First-principles data

Q: What does RPBE-D3//r2SCAN+rVV10 give for HI adsorbed on clean Si(100)-(2×2), primitive cell, buckled dimers (coverage 0.85 per nm², reacted: split into I (on Si) and H (on Si), 1 I-H bond opened) (remark: the same calculation in r2SCAN+rVV10 missed its lab check; other products may be lower)?
A: The reactive adsorption energy from the gas (negative if exothermic) is -2.68 eV.